{"compound": "Ge1 Si4 Sn1", "space_group": "Imm2, no. 44", "system": "pressurized to 0.5 GPa", "method": "PET-OMat-S (machine-learned potential)", "V/N [Å^3/atom]": 23.0}
{"compound": "TiCr2", "space_group": "Fd-3m", "system": "+1% uniaxial strain along [111]", "method": "PET-OMat-S (machine-learned potential)", "remark": "without LO-TO splitting", "maximum zone-center phonon frequency (no LO-TO splitting) [1/cm]": 411}
{"compound": "B2 In1 Zr2", "space_group": "Cmmm, no. 65", "method": "PET-MAD-S 1.6 (machine-learned potential)", "remark": "doubtful: it relaxed to a cell whose proportions differ from the given one's by over 8%", "V/N [Å^3/atom]": 15.6}
{"compound": "Ag1 Pt1 W1", "space_group": "P4/nmm, no. 129", "system": "biaxial ε∥ = +2.4%, (001) plane", "method": "PET-OMat-S (machine-learned potential)", "E(ε) − E(0) [meV/atom]": 16.90, "average in-plane normal stress (+ tensile, − compressive) [GPa]": 6.611}